Computed values

The band of the Si-O stretch of OH bonded to Hf and Si (one mode per cell) at the reacting site before the step O-HfI3* + H → O-HfI2* + HI (earlier: HfI4 binds at O-H and loses I as HI) on OH-terminated α-cristobalite SiO2(101) with 4.9 single Si-OH groups per nm² (cell area 1.6 nm²) was studied in rev-vdW-DF2 (remark: such values missed their lab check in r2SCAN+rVV10; less sure, as it couples to atoms that were held), where its harmonic wavenumber equals 788 cm-1.